First-principles data

compound  space group  case  theory  remark  result
amorphous In-Ga oxide (In:Ga = 2:1)  -  O atom (bonded to 4 In; to 3 In without the defect; 2.67 Å from the defect) at an O vacancy holding two H (charge 0; as two H on metals; the missing O was bonded to 2 In and 1 Ga; nearest metals Ga at 1.9 Å, In at 2.0 Å, In at 2.1 Å, In at 3.4 Å and In at 3.8 Å)  r2SCAN meta-GGA  such values missed their lab check; a learned potential made the glass; the structure isn't a minimum in HSE06; includes a lasting rearrangement of the glass  ¹⁷O quadrupolar coupling constant C_Q 2.45 MHz; asymmetry η_Q of the quadrupole coupling tensor 0.52
a-Si₃N₄ (NH₂ areal density = 4.3 nm⁻², NH areal density = 4.3 nm⁻²)  -  etch step (*N)2(*NH)SiF + HF(g) + HF(g) → (*N)(*NH)SiF2 + *NH + HF(g) (HF breaking the Si-N back bond (to *N), with a second HF as the proton's relay), 1.16 nm² slab cell, reaction at the Si with starting bonds of 1.61 Å to F and 1.70, 1.78 and 1.82 Å to N, of which the 1.78 Å one is cleaved  transition-state theory on RPBE//r2SCAN+rVV10  r2SCAN+rVV10 missed its lab check on barriers; a higher saddle may lie on the way; a proton is already shared or passed in the adsorbed state; its edge-sharing tetrahedra may be unusually reactive; one patch of a glass that a learned potential made; one site of one small amorphous model; the surface is metastable, as it has a lower form  decadic logarithm of the barrier-crossing rate constant in s⁻¹ from the adsorbed state at 25 °C -15.3; decadic logarithm of the barrier-crossing rate constant in s⁻¹ from the adsorbed state at 250 °C -3.2; decadic logarithm of the barrier-crossing rate constant in s⁻¹ from the adsorbed state at 600 °C 3.2
amorphous InGaZnO4 with 6.9 OH per nm²  -  band of the Ga-O stretch of OH bonded to Ga and Mo (one mode per cell) at the reacting site after the step O-H* + MoO2Cl2 → O-MoO2Cl* + HCl, 1.2 nm² cell  DFT (PBEsol)  not checked against measurements; one small patch, and a learned potential made the glass; the product may have lower forms; rough, from few k-points  sum of the two in-plane components of the infrared intensity per cell 110 km/mol
the gas-phase dissociation YCl2(NMe2) → YCl2 + NMe2  -  -  CCSD(T)//ωB97X-D3(BJ)  not checked against measurements  dissociation energy at 0 K 3.88 eV
HCOOH on clean InP(110)  -  molecularly adsorbed at 0.68 per nm²  r2SCAN+rVV10  -  sum of the net atomic Bader charges over the adsorbate -0.06 e; shift in the local vacuum level above the surface upon adsorption -0.31 eV
Me-amd + O → CH₃NC(CH₃)NCH₂ + OH reaction on Co(0001), with all species adsorbed  -  Me-amd: N,N'-dimethylacetamidinate  rev-vdW-DF2  this method missed its lab check  transition-state energy relative to the separately adsorbed reactants 1.25 eV
bare Pt(111) surface  -  ordered monolayer of C6H6O (R-OH → RO* + ½ H2, R = phenyl), 3.75 molecules/nm², 1 per cell  BEEF-vdW on rev-vdW-DF2 geometries  this kind of calculation missed its lab check; such changes were mostly too negative  work function difference (coated minus uncoated) -1.84 eV
monoclinic HfO2  P21/c  Rh on Hf's site, charge 0, spin 1/2, about C1 symmetry, nucleus: Hf with 7 O at 2.04 to 2.22 Å, 3.17 Å from the atom with the most spin  HSE06 hybrid DFT  hardly checked against measurements for such a metal; the isotropic part lacks core polarization  ¹⁷⁷Hf A-tensor eigenvalue of smallest magnitude 13.1 MHz; ¹⁷⁷Hf A-tensor eigenvalue of intermediate magnitude 13.7 MHz; ¹⁷⁷Hf principal hyperfine coupling constant (largest in magnitude) 16.5 MHz
Ta2C  P-3m1  Os migration by the interstitial mechanism  PBEsol on r2SCAN geometries  not checked against measurements; a lower, disordered structure isn't counted  in-plane migration barrier, (001) plane 2.64 eV; migration barrier in all three dimensions 3.06 eV; solution energy at the highest saddle point, relative to bulk Os 9.63 eV
wurtzite AlN  P63mc  S on N's site next to Si on Al's site, charge +1, Cs symmetry  RPBE at r2SCAN's lattice  -  mean separation of the defect's silicon atom from 3 neighbouring nitrogen atoms 1.783 Å
amorphous 1:3:6 indium-gallium-zinc oxide  -  O atom (neighbours Zn at 2.04 Å (which has 5 O), Zn at 2.07 Å (4 O), In at 2.08 Å (5 O), Zn at 2.15 Å (4 O); 2.41 Å from the defect) at an O vacancy (charge +2; the missing O was bonded to 1 In and 3 Zn; nearest metals Zn at 2.2 Å, Zn at 2.2 Å, Zn at 2.3 Å, In at 2.4 Å and Zn at 3.0 Å)  HSE06 ΔSCF on r2SCAN geometries  not checked against measurements; a learned potential made the glass; includes a lasting rearrangement of the glass; without the cell's charged background, about 0.2 eV higher per unit of positive charge  O 1s core-level binding energy shift relative to the O average in the defect-free film 0.03 eV
added P atom in a-TiSi  -  geometry-optimized from the largest cavities, site average  r2SCAN meta-GGA  a learned potential made the glass  P Bader charge in the transition state for the lowest-barrier migration hop -1.49 e; atomic volume of P from Bader analysis, saddle point of the easiest hop 19.7 Å³; μ(P) at the saddle point, lowest-barrier hop 0 μ_B; distance from P to its nearest atom at the easiest hop's saddle 2.26 Å
clean Ru(0001) surface  -  surface Ru atom (bonded to 9 Ru, and to F of the adsorbate; level with the adsorbate-free surface's top heavy atom; one of 3 alike) beside intact adsorbed TiF4, coverage = 0.99/nm2  r2SCAN ΔSCF on r2SCAN+rVV10 geometries  its lab check passed, but had no case like this  Ru 3d5/2 BE (vs. E_F, one-point calibration to experiment) 279.84 eV; Ru 3d5/2 core-level shift with respect to the substrate line -0.16 eV; initial-state component of the Ru 3d5/2 binding energy shift with respect to the substrate line -0.08 eV; final-state term of ΔE_B(Ru 3d5/2) relative to the substrate peak -0.08 eV
solid Cr(C14H16)(CO)3 (C14H16 has SMILES C=C(C)CC1=C(C)Cc2ccccc21)  -  molecular crystal, space group P21/c, Z = 4 in the primitive cell  rev-vdW-DF2  this method missed its lab check on differences between like compounds; this functional's sublimation energies depend on the pseudopotentials  static sublimation energy without vibrational contributions 131.4 kJ mol⁻¹; molar enthalpy of sublimation at T = 298 K, taken as the electronic sublimation energy minus 2RT 126.4 kJ mol⁻¹; ΔE (crystal → unrelaxed gas-phase molecules) 138.5 kJ mol⁻¹; intramolecular energy change on going from the crystal conformation to the relaxed gas-phase conformation -7.1 kJ mol⁻¹
amorphous In-Zn mixed oxide with a molar In-to-Zn ratio of 1:3  -  O atom (bonded to 1 In and 3 Zn; 2.52 Å from the defect) at interstitial H (charge -1; as a hydroxyl; nearest metals Zn at 2.3 Å, Zn at 2.4 Å, Zn at 2.5 Å, Zn at 2.5 Å and Zn at 2.5 Å)  LAK on r2SCAN geometries  such values missed their lab check; a learned potential made the glass; it may ionize in a larger cell; metals trap two of the electrons, and in HSE06 such forms are almost never as stable as charge +1  ¹⁷O quadrupolar coupling constant C_Q 1.66 MHz
InMe3 adsorbed on GaN(0001), with H on three in four of the top Ga atoms  -  coverage 0.95 per nm², reacted: split into InCH3 (on Ga), CH3 (on Ga) and CH4 (with H from the surface, unbound), 2 In-C bonds opened  rev-vdW-DF2//r2SCAN+rVV10  not checked against measurements; the slab has an unscreened polarization field; other products may be lower  reactive adsorption energy E_ads vs. gas-phase adsorbate (more negative = stronger binding) -2.71 eV
added W atom in a-HfO₂  -  q = +3, average of the lowest-energy sites of the cells  r2SCAN meta-GGA  this method missed its lab check; a learned potential made the glass  shortest W–X distance (X = any atom) 1.94 Å
gaseous C14H29BN2 (SMILES C#CB(N(C(C)C)C(C)C)N(C(C)C)C(C)C)  -  from the crystal with space group Pbca, 8 formula units per primitive cell  rev-vdW-DF2  -  dipole moment 1.31 D; average B–C bond length 1.552 Å; average B–N bond length 1.442 Å
Ge(100)-(2×1) with one OH and one H coadsorbed on each dimer in a non-alternating arrangement along the row  -  Si atom (in ClH2Si; bonded to 2 H and Cl, and to O of the surface) of the adsorbed product of the step O-H* + SiH2Cl2 → O-SiH2Cl* + HCl, coverage = 0.78/nm2  r2SCAN ΔSCF on r2SCAN+rVV10 geometries  not checked against measurements; the product may have lower forms  chemical shift of the silicon 2p3/2 binding energy relative to Si with 2 H and 2 Cl neighbours in SiH₂Cl₂ vapour -2.18 eV; Si 2p3/2 core-level shift excluding final-state screening (vs. Si coordinated to 2 H and 2 Cl in SiH₂Cl₂ gas) -0.64 eV; final-state component of the Si 2p3/2 CLS vs Si bonded to 2 H and 2 Cl in SiH₂Cl₂(g) -1.54 eV
complex of TaH₂(CH₃O)₃ with SiH₃OCH₃ formed when TaH(CH₃O)₄ and SiH₄ exchange ligands in the gas phase  -  spin singlet  PBE0-D3(BJ)//ωB97X-D3(BJ)  not checked against measurements  298 K enthalpy referenced to the isolated reactants 11.6 kJ mol⁻¹
defect complex of N_O and H near the interface of amorphous SiO₂ on amorphous InGaZnO₄  -  at a depth of 6.3 Å in amorphous InGaZnO₄ from interface 2  HISS  one site in one model; includes a wider rearrangement of the stack; an unsure charge correction; the passivant doesn't stay bonded at the defect; not checked against measurements  E_bind of H (isolated-atom reference, positive = stable against loss of the atom), same charge +3 with and without the atom 3.62 eV
subsurface S interstitial in Si/Ti-terminated C54-TiSi₂(131)  -  a < b < c axes, 1.4 S atoms/nm² coverage, favoured site 2.15 to 4.3 Å below the surface  r2SCAN+rVV10 on rescaled rev-vdW-DF2 geometries  the same calculation in rev-vdW-DF2 missed its lab check on pure metals; a host atom moved far off its site; metastable, as a structure with a displaced host atom lies over 1 eV lower  absorption energy E_abs (S from gaseous H₂S minus H₂, negative values exothermic) 2.80 eV; relative energy vs. surface S 5.20 eV
GaP  F-43m, #216  silicon on the gallium site at the undissociated screw dislocation, Burgers vector 1/2⟨110⟩, line along ⟨110⟩, core structure: glide set, reconstructed with a double period, one defect per 15.4 Å of line  dielectric-dependent r2SCAN hybrid on r2SCAN geometries  the same calculation in r2SCAN missed its lab check in Si  E_b to the dislocation (q = +1, E_b > 0 attractive) 0.20 eV
TMS-functionalized α-cristobalite SiO₂(101) with 2.4 O-TMS and 2.4 OH per nm²  -  O atom (in a molecule with no bond to the surface; bonded to C and Hf) of intact adsorbed Hf(MeCp)2Me(OMe), coverage = 0.61/nm2  HSE06 ΔSCF on r2SCAN+rVV10 geometries  not checked against measurements; one of several forms of this termination  core-level O 1s binding-energy shift (relative to O bonded to C and Hf in gaseous Hf(MeCp)2Me(OMe)) -0.97 eV
SiC  P6₃mc, #186  mode I cleavage on (10-14), 4H in Ramsdell notation  r2SCAN meta-GGA  this method missed its lab check; may depend on the slab's thickness; leaves out plastic flow and lattice trapping  lowest mode-I Griffith critical stress intensity K_G among all crack-front directions 1.76 MPa m^0.5; ideally brittle (Griffith) mode I toughness, maximised over crack front orientation 1.82 MPa m^0.5
added Ti atom in a-HfAl₂O₅  -  ensemble mean over amorphous models, lowest-energy site in each  r2SCAN meta-GGA  not checked against measurements; a learned potential made the glass  (4+/3+) thermodynamic transition level above the valence band edge 2.66 eV
the reaction Mo((CH3)3CN)2(N(CH3)2)2(g) + 2 AlH3(N(CH3)3)(g) → Mo(s) + 2 AlH3(g) + 6 CH3NCH2(g) + 3 C2H6(g)  -  -  rev-vdW-DF2  this method missed its lab check, putting depositions too far uphill  reaction energy (electronic) 7.82 eV; ΔG_rxn (200 °C, each gas at 1 bar) 0.89 eV; ΔG_rxn (300 °C, each gas at 1 bar) -0.38 eV; ΔG_rxn (400 °C, each gas at 1 bar) -1.65 eV
CoAl  Pm-3m, #221  tensile loading in the [110] direction, uniaxial stress state  r2SCAN meta-GGA  this method missed its lab check; run without spin, though a magnetic state lies lower at the highest stress; in r2SCAN an instability sets in before the peak  tensile σ_ideal (first true-stress peak) 40.3 GPa; normalised ideal strength σ_id/E 0.114
ZB GaAs  -  Se_As–N_As complex, charge 0, spin 1/2, about Cs symmetry, nucleus: Ga with 1 N at 2.06 Å and 3 As at 2.50 to 2.52 Å, 3.36 Å from the atom with the most spin, mean of 2 alike  PBEsol on HSE06 geometries  this charge is never the stable one; the cell is far too small for this state; the isotropic part lacks core polarization  ⁶⁹Ga isotropic hyperfine coupling 362 MHz; b(⁶⁹Ga) (axial hf term, A∥ = a + 2b) 2.82 MHz
c-BN  -  Znᵢ defect, neutral, defect concentration 1 × 10²⁰ cm⁻³  HSE06 (partly with r2SCAN force constants) + T-matrix and Boltzmann transport  the same calculation in r2SCAN missed its lab check; from a small supercell, whose images affect the defect strongly  lattice thermal conductivity at room temperature with defect scattering from force-constant changes only (defect mass neglected) 256 W/(m K)
the aqueous oxidation of the Si-Sn bond of SiH2(OH)-SnH3 (a cluster model of SiGeSn) by H2O2  -  3 further explicit waters, etchant at 1 mol/L, multistep oxidation  ωB97M-V/SMD//B3LYP-D4  this method missed its lab check; in ωB97M-V/SMD it lies below a neighboring minimum, so is no barrier from that side  ΔG_TS1 vs. isolated reactants (Si–O bond making plus 2 H transfers, T = 25 °C) 69.5 kJ mol⁻¹; ΔG‡ of TS2 (2 H transfers) measured from the separated reactants at 25 °C 68.9 kJ mol⁻¹
an O vacancy holding one H in amorphous In-La oxide (In:La = 5:1)  -  mean over sites  HSE06 (relaxed in HSE06)  a learned potential made the glass; not checked against measurements; leaves out levels buried in the valence band, so may be too shallow; some of its traps are shallow in r2SCAN, and may ionise in a larger cell  ε_def − E_CBM (occupied Kohn-Sham level), q = -1 -1.01 eV